DFT (r2SCAN) run on Ta27S50 (P1) finished: ΔHf = -1.2 eV per atom
optB86b-vdW run on Sr2PtAl (R3m) finished: ΔHf = -0.7 eV per atom
DFT (r2SCAN) run on PbGa8Si7O28 (P1) finished: ΔHf = -2.4 eV per atom
DFT (r2SCAN) run on La17TiSn6O36 (P1) finished: ΔHf = -3.1 eV per atom
r2SCAN+rVV10 run on LaBi3Te6 (R3m) finished: ΔHf = -0.6 eV per atom
DFT (r2SCAN) run on Ti5In (Cmmm) finished: ΔHf = -0.1 eV per atom
DFT (r2SCAN) run on KAu2Bi2 (I4/mmm), nonmagnetic calculation finished: ΔHf = -0.2 eV per atom
DFT (r2SCAN) run on HfCu2 (P6/mmm) finished: ΔHf = -0.1 eV per atom